| Compound | Space group | System | Functional | Remark | Result |
|---|---|---|---|---|---|
| rhombohedral molybdenum disulfide | - | phosphorus at an interstitial site | r2SCAN+rVV10 | the spin is unsure; a lower state may be missing; this charge state isn't settled | μ_P in the PAW sphere at defect charge state q = 0 -0.01 μB |
| ordered Hf0.5Zr0.5O2 | Cmmm, no. 65 | phosphorus at an interstitial site | r2SCAN | the spin is unsure; a lower state may be missing | μ_P in the PAW sphere at defect charge state q = -4 -0.03 μB |
| rutile MgF2 | P42/mnm | P on Mg's site | r2SCAN | - | μ_P in the PAW sphere at defect charge state q = 0 0.44 μB; μ_P in the PAW sphere at defect charge state q = -2 0.36 μB |
| α-tellurium dioxide | P41212, no. 92 | substitutional phosphorus on the oxygen site | r2SCAN | this charge state isn't settled | μ_P in the PAW sphere at defect charge state q = +4 -0.01 μB; μ_P in the PAW sphere at defect charge state q = +2 0.02 μB |
| C | Fd-3m | P on C's site | r2SCAN | this charge state isn't settled | μ_P in the PAW sphere at defect charge state q = 0 0.08 μB |
| α-Si3N4 | P31c | interstitial P | r2SCAN | the spin is unsure; a lower state may be missing | μ_P in the PAW sphere at defect charge state q = +2 0.39 μB; μ_P in the PAW sphere at defect charge state q = 0 0.38 μB |